Calculated properties

Fe4Ni (R-3m) / r2SCAN-L / magnetic moment per atom 2.3 Bohr magnetons per atom [measured: Fe0.8Ni0.2 (alloy): saturation moment per atom 2.22 μB]
Sn2Ru3S2 (R-3m), neutral tin monovacancy (6-fold site), 28-atom cell, from the pure elements / GGA-PBEsol / E_f 3.4 eV
Al3PdHf2 (P63/mmc), neutral antisite aluminum on the hafnium sublattice, 36-atom cell, from the pure elements / GGA-PBEsol / E_f 0.7 eV
Ag3AsO4 (P-43n), scandium incorporated on the arsenic sublattice, 1 in 4 / HISS / density of electronic states g(E) within roughly 0.4 eV on either side of the Fermi level 0.331 states/eV per atom